- gas-phase dissociative ionization e⁻ + InCl2(SMe) → InCl(SMe) + Cl⁺ + 2 e⁻: B2GP-PLYP-D3(BJ)//ωB97X-D3(BJ) (remark: not checked against measurements) thermochemical reaction threshold ΔE(0 K) 16.59 eV
- e + WSCl → Cl + WS+ + 2e (dissociative ionization, gas phase): CCSD(T)//ωB97X-D3(BJ) (remark: not checked against measurements) thermochemical reaction threshold ΔE(0 K) 12.12 eV
- the gas-phase ion-pair formation e⁻ + ZnCl2(AsH3) → ZnCl(AsH3)⁺ + Cl⁻ + e⁻: ωB97M-V//ωB97X-D3(BJ) (remark: not checked against measurements) thermochemical reaction threshold ΔE(0 K) 7.18 eV
- gas-phase ion-pair formation e⁻ + Nb(NtBu) → Nb⁻ + NtBu⁺ (rearranged) + e⁻: PBE0-D3(BJ)//ωB97X-D3(BJ) (remark: not checked against measurements; an atom's spin-orbit lowering may be too small) thermochemical reaction threshold ΔE(0 K) 10.52 eV
- gas-phase dissociative electron attachment e⁻ + GeMe(OH)2 → GeMe(OH)⁻ + OH: ωB97M-V//ωB97X-D3(BJ) (remark: not checked against measurements) thermochemical reaction threshold ΔE(0 K) 2.44 eV
- gas-phase dissociative electron attachment e⁻ + FeCp(CO) → Fe(CO) + Cp⁻: B2GP-PLYP-D3(BJ)//ωB97X-D3(BJ) (remark: not checked against measurements; spin-contaminated; a ground state's spin is unsure) thermochemical reaction threshold ΔE(0 K) 1.80 eV
- the gas-phase ion-pair formation e⁻ + GeMe3(NCO) → GeMe2(NCO)⁺ + CH3⁻ + e⁻: PBE0-D3(BJ)//ωB97X-D3(BJ) (remark: not checked against measurements) thermochemical reaction threshold ΔE(0 K) 10.21 eV
- the gas-phase dissociative electron attachment e⁻ + V(NH2)4 → V(NH2)3⁻ + NH2: CCSD(T)//ωB97X-D3(BJ) (remark: not checked against measurements; some of this molecule's thresholds have a large triples correction) thermochemical reaction threshold ΔE(0 K) 2.98 eV
- dissociative ionization of gaseous YBr3 into YBr2 + Br⁺ + 2 e⁻ by electron impact: B2GP-PLYP-D3(BJ)//ωB97X-D3(BJ) (remark: not checked against measurements) thermochemical reaction threshold ΔE(0 K) 16.26 eV
- gas-phase dissociative ionization e⁻ + TiCl(OEt) → TiCl⁺ + OEt + 2 e⁻: ωB97M-V//ωB97X-D3(BJ) (remark: not checked against measurements; unsure, as CCSD(T) disagrees; a structure keeps a stray imaginary mode) thermochemical reaction threshold ΔE(0 K) 11.64 eV
- dissociative ionization of gaseous CF3SH by electron impact to give CF3 + SH⁺ + 2 e⁻, parent molecule: trifluoromethanethiol: r2SCAN-D4//ωB97X-D3(BJ) (remark: not checked against measurements) thermochemical reaction threshold ΔE(0 K) 13.46 eV
- gas-phase dissociative electron attachment e⁻ + Hf(tBu)(OMe)3 → Hf(OMe)3⁻ + tBu: B2GP-PLYP-D3(BJ)//ωB97X-D3(BJ) (remark: not checked against measurements) thermochemical reaction threshold ΔE(0 K) 2.59 eV